Pb(001) on top of WC-terminated W₂C(110)
functional: r2SCAN+rVV10
min(W_sep, 2γ_metal): 1.03 J/m²

Sb(0001) on top of PdSi(011)
functional: r2SCAN+rVV10
min(W_sep, 2γ_metal): 0.43 J/m²

Sb(0001) on top of B-terminated MoB₂(0001)
functional: r2SCAN+rVV10
min(W_sep, 2γ_metal): 0.42 J/m²

Au(111) on TiSi(001) (FeB structure)
functional: r2SCAN+rVV10
min(W_sep, 2γ_metal): 2.04 J/m²

Pb(001) on top of OsB₂(110)
functional: r2SCAN+rVV10
min(W_sep, 2γ_metal): 1.05 J/m²